Computed values

- Mg diffusion along the Σ19 (331)[1-10] symmetric tilt grain boundary in fcc Al: r2SCAN (remark: this method missed its lab check; may depend on the cell's width) minimum activation energy over directions, referenced to bulk diffusion -0.36 eV, activation enthalpy of s·δ·Dgb relative to volume diffusion, lowest-energy direction -0.63 eV
- Si diffusion along the coincidence interface of Cu(111) with Si-terminated 3C-SiC(111), matched at 13:9 surface cells, rotated by 13.9°, SiC strained by -1.4% and -1.4%: RPBE (remark: the same calculation in r2SCAN missed its lab check; an idealized interface; may depend on the cell's width) minimum activation energy over directions, referenced to bulk diffusion 0.21 eV, activation enthalpy of s·δ·Dgb relative to volume diffusion, lowest-energy direction -0.13 eV
- migration of Ru atoms along the symmetric Σ7 [-111] tilt grain boundary on the (321) plane in fcc Rh: RPBE (remark: the same calculation in r2SCAN missed its lab check; may depend on the cell's width; not relaxed in its magnetic state) minimum activation energy over directions, referenced to bulk diffusion -1.89 eV, activation enthalpy of s·δ·Dgb relative to volume diffusion, lowest-energy direction -1.93 eV
- interfacial diffusion of S at the Cu(111)/α-quartz SiO2(0001) coincidence interface with O termination, matched at 4:1 surface cells, rotated by 0°, SiO2 strained by 2.8% and 2.8%: r2SCAN (remark: this method missed its lab check; an idealized interface; may depend on the cell's width) minimum activation energy over directions, referenced to bulk diffusion -0.34 eV, activation enthalpy of s·δ·Dgb relative to volume diffusion, lowest-energy direction -1.55 eV
- F diffusion along the coincidence interface of Ru(0001) with Si-terminated 3C-SiC(111), matched at 4:3 surface cells, rotated by 30°, SiC strained by 1.4% and 1.4%: r2SCAN (remark: this method missed its lab check; an idealized interface; not relaxed in its magnetic state) minimum activation energy over directions, referenced to bulk diffusion -0.03 eV, activation enthalpy of s·δ·Dgb relative to volume diffusion, lowest-energy direction -3.06 eV